Computed values

| Compound | Space group | Functional | Result |
|---|---|---|---|
| tetragonal AgMoHf$_{2}$ | No. 123 | DFT-LDA | volume 17.9 Å³ per atom |
| monoclinic Al$_{7}$Ru | No. 10 | r2SCAN meta-GGA | density of states within about 0.2 eV of the Fermi level 0.365 states/eV per atom |